Simulation summary

When the point defect Te_Br in BrCl2NbO in #5 (1-in-6 replacement) is calculated with MS1, the total spin magnetic moment of the cell is 0.999 μB and the largest local spin magnetic moment μ_spin is 0.497 μB. When the neutral point defect As_Se in AsSc2Se in #123 (periodic cell with 32 atoms) is calculated with hybrid DFT (HSE06), the density of states N(E) averaged over approximately E_F ± 0.4 eV is 0.287 states/eV per atom. When the neutral point defect Na_La (site 1 of 2) in La2NaO6Ta in #146 (periodic cell with 30 atoms) is calculated with DFT (LDA), the total spin magnetic moment of the cell is 2.002 μB. We ran DFT (PBEsol) on the neutral point defect Va_Ga (5-fold site) in Ga3La2Pt4Si in #21 (30-atom host supercell, chemical potentials taken from the elemental phases) and found that its ΔE_f is 2.3 eV. We ran DFT (PBEsol) on As4Ga3In3P2 in #6 and found that its formation energy per atom is -0.2 eV per atom. When Sn substituting for B in CuBC4N4 in P-43m (1 in 4) is calculated with DFT (r2SCAN), the unit-cell parameter a is 5.520 Å, the average nearest-neighbor distance at the 4-coordinate dopant site is 2.081 Å and the change in average atomic volume is 7.679 %. When a two-dimensional crystal of Hf5S5Se3Te2 in #8 (2 layers thick) is calculated with HSE06+D3, the ionization energy is 5.4 eV. We ran DFT (LDA) on the (100) surface of Th2NSbO in I-4m2 (12.0 Å film) (remark: doubtful: it includes the strain energy of another functional's geometry) and found that its surface energy per unit area is 1.6 J/m^2. We ran DFT (r2SCAN) on a Co3Fe2Ga(10-10) slab in #164 (3.4 Å thick film) and found that its calculated E_gap is 0.0 eV. We ran hybrid DFT (HSE06) on a Cu2F6La(110) slab in #12 (3.7 Å thick film) and found that its CBM depth below vacuum is 4.3 eV. We ran OFR2 on Pb3Ru2Sn in #42 and found that its density of states N(E) averaged over approximately E_F ± 0.4 eV is 0.800 states/eV per atom and its E_mix (ref. RuSn2 and RuPb2, both I4/mcm) is 12.60 meV per atom. We ran DFT (PBEsol) on the point defect P_N (next to 3 W and 3 Y) in N2WY in #62 (1-in-16 replacement) and found that its substitutional energy is 2.8 eV. We ran DFT (PBEsol) on Co2Hf3Rh in #123 and found that its unit-cell parameter a is 3.136 Å and its unit-cell edge length c is 9.563 Å. When a Ga2IrPdSr(100) slab in #129 (6.5 Å thick film) is calculated with DFT (r2SCAN), the surface energy per unit area is 1.1 J/m^2. When MoPd8 in I4/mmm is calculated with PET-OMAD-S (machine-learned potential), the Voigt–Reuss–Hill shear modulus is 71.75 GPa, the E_VRH is 193.0 GPa, the C11 is 317.5 GPa, the C12 is 125.2 GPa, the C13 is 177.2 GPa and the C33 is 270.1 GPa. We ran hybrid DFT (HSE06) on a Ca2SrZn2(100) slab in #139 (4.9 Å thick film) and found that its density of states N(E) averaged over approximately E_F ± 0.2 eV is 0.575 states/eV per atom. When FrMnSb in #129 is calculated with DFT (r2SCAN), the largest local spin magnetic moment μ_spin is 4.417 μB. When Zr substituting for Hf in rock-salt HfN in Fm-3m (1 in 27) is calculated with r2SCAN-L, the density of states N(E) averaged over approximately E_F ± 0.4 eV is 0.293 states/eV per atom. We ran hybrid DFT (HSE06) on a neutral Ba vacancy in Ba3SnN in P63/mmc (30-atom cell) and found that its density of states N(E) averaged over approximately E_F ± 0.4 eV is 0.794 states/eV per atom. We ran DFT (PBEsol) on MnRu2W in #225 and found that its unit-cell parameter a is 6.069 Å. When the neutral point defect In_Au in AuInSn in #216 (24-atom host supercell, chemical potentials taken from the elemental phases) is calculated with hybrid DFT (HSE06) (remark: doubtful: it includes the strain energy of another functional's geometry), the ΔE_f is 1.2 eV. We ran WC on a strontium orthostannate(110) slab in #64 (7.8 Å thick film) and found that its CBM depth below vacuum is 2.5 eV. We ran DFT (r2SCAN) on CaV2O5 in Pmmn and found that its largest local spin magnetic moment μ_spin is 0.768 μB. We ran r2SCAN+rVV10 on the neutral point defect Va_Rb in Cl6Rb2Se in #225 (periodic cell with 36 atoms) and found that its total spin magnetic moment of the cell is 1 μB and its largest local spin magnetic moment μ_spin is 0.038 μB. We ran DFT (PBEsol) on the neutral point defect C_i in Au3Ni in #123 (Au-rich case, periodic cell with 32 atoms) and found that its ΔE_f is 1.3 eV. We ran PET-OMat-S (machine-learned potential) on a Br5CsRb4(110) slab in #139 (6.9 Å thick film) and found that its surface energy per unit area is 0.1 J/m^2. We ran DFT (r2SCAN) on the neutral point defect Va_Mo (site 2 of 2) in zinc molybdate in #12 (24-atom host supercell, chemical potentials taken from the elemental phases) and found that its ΔE_f is 11.3 eV. We ran DFT (r2SCAN) on the point defect P_O (next to 1 Hf and 2 Ti) in GeHfO8Ti2 in #71 (1-in-32 replacement) and found that its unit-cell parameter a is 6.018 Å, its b-axis lattice constant is 6.438 Å, its unit-cell edge length c is 7.012 Å, its average nearest-neighbor distance at the 3-coordinate dopant site is 2.402 Å and its change in average atomic volume is 6.071 %. When CsHgNaS2 in #67 is calculated with HISS, the calculated max. energy gap near E_F is 3.930 eV and the calculated gap between the highest occupied and lowest unoccupied levels is 3.930 eV. We ran DFT (PBEsol) on dinickel silicide in #189 and found that its density of states N(E) averaged over approximately E_F ± 0.4 eV is 0.452 states/eV per atom. When a neutral Ba vacancy (13-fold site) in Ba7Al4Ge9 in Fmm2 (40-atom cell) is calculated with DFT (r2SCAN), the mean outward displacement of first-shell atoms from the defect site is -0.011 Å and the maximum displacement of a host atom from its unrelaxed position is 0.230 Å. When the (101) surface of BaIr2As2 in I4/mmm (15.4 Å film) is calculated with BEEF-vdW, the calculated E_gap is 0.0 eV.